First-principles data

r2SCAN+rVV10 run on clean silicon (111) surface with a 2×2 array of adatoms, reaction Ga(C2H5)3(g) → Ga(C2H5)2* + C2H5* (dissociative adsorption; Ga(C2H5)2 goes to the Si rest atom and C2H5 to the Si adatom) at an adatom and the nearest rest atom (bare Si and bare Si), in-plane supercell area 1.54 nm² finished: R(Ga-Si) in the transition-state geometry, new bond = 2.53 Å, R(C-Si) in the transition-state geometry, new bond = 2.54 Å, TS bond length of the Ga–C bond that is cleaved = 2.18 Å, lower bound on the imaginary frequency of the transition state = 279 cm⁻¹